compound	symmetry	case	functional	remark	result
Ta$_2$W$_2$Ir	I4/mmm, #139	-	LDA (VWN)	-	near-Fermi-level density of states (DOS, window half-width ≈ 0.2 eV) 0.769 states/eV per atom
dhcp palladium	-	+0.8% uniaxial deformation along [11-20]	r²SCAN	-	near-Fermi-level density of states (DOS, window half-width ≈ 0.2 eV) 2.093 states/eV per atom; ⟨v$_F$⟩ 2.392 10⁵ m/s; elastic strain energy 0.215 meV atom⁻¹; uniaxial normal stress (compression negative) 0.506 GPa
iron diboride (FeB$_2$)	P6$_3$/mmc, #194	-	r²SCAN+SOC	-	near-Fermi-level density of states (DOS, window half-width ≈ 0.2 eV) 0.417 states/eV per atom
MgLaGe2	P4/mmm	-	optPBE-vdW	-	near-Fermi-level density of states (DOS, window half-width ≈ 0.2 eV) 0.506 states/eV per atom; ⟨v$_F$⟩ 6.856 10⁵ m/s; shear modulus (VRH average) 32.70 GPa; polycrystalline Young's modulus (Hill) 82.34 GPa; elastic constant C$_{11}$ 88.65 GPa; elastic constant C$_{12}$ 32.87 GPa
Ti$_2$TaSi$_3$	P2/m, #10	-	HSE	-	near-Fermi-level density of states (DOS, window half-width ≈ 0.2 eV) 0.512 states/eV per atom
ZrGeSb	P4/nmm, #129	-1% uniaxial deformation along [001]	HSE	-	near-Fermi-level density of states (DOS, window half-width ≈ 0.2 eV) 0.289 states/eV per atom; elastic strain energy 1.520 meV atom⁻¹; uniaxial normal stress (compression negative) -2.124 GPa
Nb$_2$SiSb$_3$	P-4m2, #115	-	DFT-LDA	-	near-Fermi-level density of states (DOS, window half-width ≈ 0.2 eV) 0.356 states/eV per atom
Ga$_3$AsBi$_2$	I-4m2, #119	at the lattice parameters of Ga$_3$AsSb$_2$	LAK	-	near-Fermi-level density of states (DOS, window half-width ≈ 0.2 eV) 0.013 states/eV per atom
CaZn$_3$	Pm-3m, #221	-	GGA-PBEsol	-	near-Fermi-level density of states (DOS, window half-width ≈ 0.2 eV) 0.523 states/eV per atom; ⟨v$_F$⟩ 7.725 10⁵ m/s; Drude plasma energy ħω_p averaged over directions 7.713 eV; directionally averaged resistivity–mean free path product 7.807 10⁻¹⁶ Ω m²
Ge$_3$Si$_3$C$_2$	Cm, #8	-	BLYP	-	near-Fermi-level density of states (DOS, window half-width ≈ 0.2 eV) 0.054 states/eV per atom
MoSi2-type Cr$_2$Al	-	-	DFT-LDA	-	near-Fermi-level density of states (DOS, window half-width ≈ 0.2 eV) 0.830 states/eV per atom; ⟨v$_F$⟩ 2.794 10⁵ m/s
Cu$_2$HgSiSeTe$_3$	Cm, #8	-	BLYP	-	near-Fermi-level density of states (DOS, window half-width ≈ 0.2 eV) 0.031 states/eV per atom
antiperovskite Er$_3$InC	Pm-3m, #221	-	LDA (VWN)	not the ground state	near-Fermi-level density of states (DOS, window half-width ≈ 0.2 eV) 7.770 states/eV per atom; spin polarization near E$_F$ -88.85 %; max. atomic spin moment m$_s$ 2.595 Bohr magnetons
C49 zirconium disilicide	-	+1.5% uniaxial deformation along [100]	GGA-PBEsol	-	near-Fermi-level density of states (DOS, window half-width ≈ 0.2 eV) 0.244 states/eV per atom; elastic strain energy 2.292 meV atom⁻¹; uniaxial normal stress (compression negative) 2.981 GPa
In$_3$BPSb$_3$	R3m, #160	-	r²SCAN	-	near-Fermi-level density of states (DOS, window half-width ≈ 0.2 eV) 0.068 states/eV per atom
TiNb$_3$CN$_3$	Pm-3m, #221	-	GGA-PBEsol	doubtful	near-Fermi-level density of states (DOS, window half-width ≈ 0.2 eV) 0.478 states/eV per atom
V$_4$CrNi	P4/mmm, #123	-	r²SCAN	-	near-Fermi-level density of states (DOS, window half-width ≈ 0.2 eV) 1.187 states/eV per atom
BaZn$_4$GeSi$_2$	P4/mmm, #123	-	SG4	-	near-Fermi-level density of states (DOS, window half-width ≈ 0.2 eV) 0.215 states/eV per atom
Sn3Si2	Imm2	+0.5% uniaxial strain along [010]	GGA-PBEsol	-	near-Fermi-level density of states (DOS, window half-width ≈ 0.2 eV) 0.075 states/eV per atom; elastic strain energy 0.162 meV atom⁻¹; uniaxial normal stress (compression negative) 0.407 GPa
trigonal BaSi2	P-3m1	-0.75% biaxial strain in the (10-10) plane	GGA-PBEsol	-	near-Fermi-level density of states (DOS, window half-width ≈ 0.2 eV) 0.382 states/eV per atom; ⟨v$_F$⟩ 5.859 10⁵ m/s; elastic strain energy 0.875 meV atom⁻¹; average in-plane stress (tensile positive) -0.849 GPa
RuPt	P4/mmm, #123	-	DFT-LDA	-	near-Fermi-level density of states (DOS, window half-width ≈ 0.2 eV) 1.294 states/eV per atom; ⟨v$_F$⟩ 4.996 10⁵ m/s
Ti$_2$Ag	I4/mmm, #139	-0.5% uniaxial deformation along [001]	r²SCAN	-	near-Fermi-level density of states (DOS, window half-width ≈ 0.2 eV) 0.568 states/eV per atom; ⟨v$_F$⟩ 3.773 10⁵ m/s; elastic strain energy -0.030 meV atom⁻¹; uniaxial normal stress (compression negative) -0.269 GPa
FeRh$_3$Al$_2$	P4/mmm, #123	-3% uniaxial deformation along [100]	r²SCAN	-	near-Fermi-level density of states (DOS, window half-width ≈ 0.2 eV) 0.375 states/eV per atom; spin polarization near E$_F$ -44.48 %; max. atomic spin moment m$_s$ 3.435 Bohr magnetons; elastic strain energy 9.861 meV atom⁻¹; uniaxial normal stress (compression negative) -8.251 GPa
LaNi$_3$Cu$_2$	P6/mmm, #191	-2.4% (0001) biaxial strain	r²SCAN	-	near-Fermi-level density of states (DOS, window half-width ≈ 0.2 eV) 0.553 states/eV per atom; elastic strain energy 14.32 meV atom⁻¹; average in-plane stress (tensile positive) -6.817 GPa